Within DFT (LDA), Sc4BiTe4 [C2/m] is found to have a density of states within about 0.2 eV of the Fermi level of 0.386 states/eV per atom.
Within PET-OMat-S (machine-learned potential), tetragonal ordered Mg₁.₅Zn₀.₅In [No. 123] (remark: doubtful: it relaxed to a cell whose proportions differ from the given one's by over 8%) is found to have a volume of 22 Å³ per atom.